First-principles data

Pb4Bi2S5Te2 [R-3m] was studied in LDA, where its enthalpy of formation equals -0.6 eV atom⁻¹.